Computed values

amorphous In-Ga-Zn-O (In:Ga:Zn = 1:1:2), Ga atom (neighbours O at 1.81, 1.82 and 1.86 Å; nearest metal Ga at 2.85 Å; 1.35 Å from the defect) at an O vacancy with one H 3.4 Å away (charge 0; as H on metal; the missing O was bonded to 2 Ga and 1 Zn; the metals nearest to the vacant site are Ga at 1.3 Å, Ga at 2.0 Å, Zn at 2.6 Å, Zn at 3.1 Å and Zn at 3.4 Å) / LAK on r2SCAN geometries (remark: a learned potential made the glass; this form is never the stable one in HSE06) / s-projected atomic spin population (PAW sphere) 0.019 electrons / p contribution to the atom's net spin in its projector augmented-wave (PAW) sphere 0.052 electrons / atomic d spin population ρd within the PAW radius 0.017 electrons
amorphous InGaZnO4 of low density (5.24 g/cm³), In atom (neighbours O at 2.06, 2.07, 2.17, 2.18, 2.32 and 2.42 Å; nearest metal Zn at 2.97 Å; 7.2 Å from the defect) at an O vacancy holding one H (charge 0; as H on metal; the missing O was bonded to 2 Ga and 1 Zn; nearest metals Ga at 1.7 Å, Zn at 2.0 Å, Ga at 2.3 Å, Zn at 3.0 Å and Zn at 3.4 Å) / HSE06 on r2SCAN geometries (remark: a learned potential made the glass; it may ionize in a larger cell; this form is never the stable one in HSE06) / s-projected atomic spin population (PAW sphere) 0.002 electrons / p contribution to the atom's net spin in its projector augmented-wave (PAW) sphere 0.001 electrons / atomic d spin population ρd within the PAW radius 0.000 electrons
amorphous In-Ga-Zn-O (In:Ga:Zn = 2:3:1), Ga atom (neighbours O at 1.86, 1.89, 1.93 and 2.17 Å; H at 1.65 Å; nearest metal Ga at 3.16 Å; 1.65 Å from the defect) at an O vacancy holding one H (charge 0; as H on metal; the missing O was bonded to 2 In and 2 Ga; nearest metals Ga at 2.0 Å, Ga at 2.0 Å, In at 2.5 Å, In at 2.5 Å and In at 3.5 Å) / HSE06 on r2SCAN geometries (remark: a learned potential made the glass; this form is never the stable one in HSE06) / s-projected atomic spin population (PAW sphere) 0.015 electrons / p contribution to the atom's net spin in its projector augmented-wave (PAW) sphere 0.020 electrons / atomic d spin population ρd within the PAW radius 0.003 electrons
amorphous In-Ga oxide (In:Ga = 1:5), Ga atom (neighbours O at 1.85, 1.85 and 1.85 Å; nearest metal Ga at 2.78 Å; 1.99 Å from the defect) with the most spin in its sphere at an O vacancy (charge +1; the missing O was bonded to 3 Ga; nearest metals Ga at 1.9 Å, Ga at 2.0 Å, Ga at 2.4 Å, Ga at 2.9 Å and In at 3.7 Å) / HSE06 on r2SCAN geometries (remark: a learned potential made the glass; this form is never the stable one in HSE06) / s-projected atomic spin population (PAW sphere) 0.067 electrons / p contribution to the atom's net spin in its projector augmented-wave (PAW) sphere 0.086 electrons / atomic d spin population ρd within the PAW radius 0.009 electrons
amorphous In-Ga-Zn-O (In:Ga:Zn = 3:1:2), In atom (neighbours O at 2.08, 2.08, 2.09, 2.21 and 2.25 Å; nearest metal In at 3.18 Å; 4.88 Å from the defect) at an O vacancy with one H 2.2 Å away (charge 0; as H on metal; the missing O was bonded to 2 In and 1 Ga; the metals nearest to the vacant site are Ga at 1.7 Å, In at 2.0 Å, In at 2.4 Å, Ga at 3.4 Å and Zn at 3.5 Å) / HSE06 on r2SCAN geometries (remark: a learned potential made the glass; this form is never the stable one in HSE06) / s-projected atomic spin population (PAW sphere) 0.005 electrons / p contribution to the atom's net spin in its projector augmented-wave (PAW) sphere 0.004 electrons / atomic d spin population ρd within the PAW radius 0.001 electrons
amorphous Ga₂O₃ (a-Ga₂O₃), O atom (neighbours Ga at 1.87 Å (which has 5 O), Ga at 1.90 Å (5 O), Ga at 2.09 Å (4 O), Ga at 2.11 Å (5 O); 2.28 Å from the defect) at an O vacancy holding one H (charge 0; as H on metal; the missing O was bonded to 3 Ga; nearest metals Ga at 1.6 Å, Ga at 1.8 Å, Ga at 2.3 Å, Ga at 3.3 Å and Ga at 3.7 Å) / DFT-r2SCAN (remark: a learned potential made the glass; this form is never the stable one in HSE06) / s-projected atomic spin population (PAW sphere) 0.013 electrons / p contribution to the atom's net spin in its projector augmented-wave (PAW) sphere 0.056 electrons
amorphous In-Ga-Zn-O (In:Ga:Zn = 2:1:1), O atom (neighbours Ga at 1.84 Å (which has 4 O), Ga at 1.92 Å (5 O), In at 2.09 Å (3 O); 3.46 Å from the defect) at an O vacancy holding one H (charge 0; as H on metal; the missing O was bonded to 2 In and 1 Ga; nearest metals In at 1.7 Å, Ga at 2.0 Å, In at 2.2 Å, Zn at 3.8 Å and In at 3.9 Å) / LAK on r2SCAN geometries (remark: a learned potential made the glass; it may ionize in a larger cell; this form is never the stable one in HSE06) / s-projected atomic spin population (PAW sphere) 0.004 electrons / p contribution to the atom's net spin in its projector augmented-wave (PAW) sphere 0.048 electrons
amorphous ternary oxide containing gallium and zinc in a mole ratio of 1 to 1, Ga atom (neighbours O at 1.82, 1.82, 1.86 and 1.91 Å; nearest metal Ga at 2.99 Å; 4.97 Å from the defect) at an O vacancy holding one H (charge 0; as H on metal; the missing O was bonded to 1 Ga and 2 Zn; nearest metals Zn at 1.6 Å, Ga at 1.9 Å, Zn at 1.9 Å, Ga at 3.3 Å and Ga at 3.4 Å) / DFT-r2SCAN (remark: a learned potential made the glass; this form is never the stable one in HSE06) / s-projected atomic spin population (PAW sphere) 0.006 electrons / p contribution to the atom's net spin in its projector augmented-wave (PAW) sphere 0.007 electrons / atomic d spin population ρd within the PAW radius 0.002 electrons
amorphous Ga-Zn oxide (Ga:Zn = 5:1), Ga atom (neighbours O at 1.79, 1.83, 1.87 and 1.89 Å; nearest metal Ga at 3.05 Å; 4.66 Å from the defect) at an O vacancy holding one H (charge 0; as H on metal; the missing O was bonded to 3 Ga; nearest metals Ga at 1.6 Å, Ga at 1.7 Å, Ga at 2.3 Å, Ga at 3.3 Å and Ga at 3.4 Å) / HSE06 on r2SCAN geometries (remark: a learned potential made the glass; this form is never the stable one in HSE06) / s-projected atomic spin population (PAW sphere) 0.002 electrons / p contribution to the atom's net spin in its projector augmented-wave (PAW) sphere 0.002 electrons / atomic d spin population ρd within the PAW radius 0.000 electrons
amorphous ternary oxide containing indium and gallium in a mole ratio of 1 to 2, Ga atom (neighbours O at 1.86, 1.91 and 1.96 Å; nearest metal In at 3.08 Å; 1.82 Å from the defect) with the most spin in its sphere at an O vacancy with one H 3.7 Å away (charge 0; as H on metal; the missing O was bonded to 3 Ga; the metals nearest to the vacant site are Ga at 1.8 Å, Ga at 1.9 Å, In at 2.7 Å, Ga at 2.9 Å and Ga at 3.8 Å) / LAK on r2SCAN geometries (remark: a learned potential made the glass; this form is never the stable one in HSE06) / s-projected atomic spin population (PAW sphere) 0.137 electrons / p contribution to the atom's net spin in its projector augmented-wave (PAW) sphere 0.102 electrons / atomic d spin population ρd within the PAW radius 0.000 electrons
amorphous Ga-Zn oxide (Ga:Zn = 2:1), Zn atom (neighbours O at 1.91, 2.00 and 2.02 Å; nearest metal Ga at 2.70 Å; 3.17 Å from the defect) at an O vacancy holding one H (charge 0; as H on metal; the missing O was bonded to 2 Ga and 1 Zn; nearest metals Ga at 1.8 Å, Zn at 2.0 Å, Ga at 2.4 Å, Ga at 2.6 Å and Zn at 3.2 Å) / DFT-r2SCAN (remark: a learned potential made the glass; it may ionize in a larger cell; this form is never the stable one in HSE06) / s-projected atomic spin population (PAW sphere) 0.034 electrons / p contribution to the atom's net spin in its projector augmented-wave (PAW) sphere 0.040 electrons / atomic d spin population ρd within the PAW radius 0.019 electrons
amorphous ternary oxide containing indium and gallium in a mole ratio of 3 to 1, O atom (neighbours In at 2.15 Å (which has 5 O), In at 2.20 Å (4 O), In at 2.22 Å (6 O), In at 2.40 Å (6 O); 3.27 Å from the defect) at an O vacancy holding one H (charge 0; as H on metal; the missing O was bonded to 2 In and 1 Ga; nearest metals In at 2.0 Å, Ga at 2.2 Å, Ga at 2.9 Å, In at 3.3 Å and In at 3.6 Å) / DFT-r2SCAN (remark: a learned potential made the glass; it may ionize in a larger cell; this form is never the stable one in HSE06) / s-projected atomic spin population (PAW sphere) 0.011 electrons / p contribution to the atom's net spin in its projector augmented-wave (PAW) sphere 0.045 electrons
amorphous ternary oxide containing gallium and zinc in a mole ratio of 1 to 2, Ga atom (neighbours O at 1.82, 1.83 and 1.84 Å; H at 1.70 Å; nearest metal Zn at 3.03 Å; 1.7 Å from the defect) at an O vacancy holding one H (charge 0; as H on metal; the missing O was bonded to 2 Ga and 1 Zn; nearest metals Zn at 1.6 Å, Ga at 1.9 Å, Ga at 2.1 Å, Zn at 3.1 Å and Zn at 3.5 Å) / DFT-r2SCAN (remark: a learned potential made the glass; this form is never the stable one in HSE06) / s-projected atomic spin population (PAW sphere) 0.006 electrons / p contribution to the atom's net spin in its projector augmented-wave (PAW) sphere 0.010 electrons / atomic d spin population ρd within the PAW radius 0.004 electrons
amorphous In-Ga-Zn oxide (In:Ga:Zn = 2:1:2), Ga atom (neighbours O at 1.79, 1.85 and 1.96 Å; nearest metal Zn at 2.88 Å; 1.83 Å from the defect) with the most spin in its sphere at an O vacancy with one H 3.8 Å away (charge 0; as H on metal; the missing O was bonded to 2 In and 1 Zn; the metals nearest to the vacant site are Zn at 1.6 Å, Ga at 1.8 Å, Zn at 2.2 Å, Zn at 3.1 Å and In at 3.1 Å) / DFT-r2SCAN (remark: a learned potential made the glass; this form is never the stable one in HSE06) / s-projected atomic spin population (PAW sphere) 0.076 electrons / p contribution to the atom's net spin in its projector augmented-wave (PAW) sphere 0.089 electrons / atomic d spin population ρd within the PAW radius 0.015 electrons
amorphous ternary oxide containing indium and zinc in a mole ratio of 1 to 5, Zn atom (neighbours O at 1.94, 1.95 and 2.04 Å; nearest metal Zn at 2.76 Å; 1.85 Å from the defect) with the most spin in its sphere at an O vacancy with one H 2.0 Å away (charge 0; as H on metal; the missing O was bonded to 4 Zn; the metals nearest to the vacant site are Zn at 1.9 Å, Zn at 1.9 Å, Zn at 2.3 Å, Zn at 2.4 Å and Zn at 3.4 Å) / HSE06 on r2SCAN geometries (remark: a learned potential made the glass; it may ionize in a larger cell; this form is never the stable one in HSE06) / s-projected atomic spin population (PAW sphere) 0.055 electrons / p contribution to the atom's net spin in its projector augmented-wave (PAW) sphere 0.051 electrons / atomic d spin population ρd within the PAW radius 0.003 electrons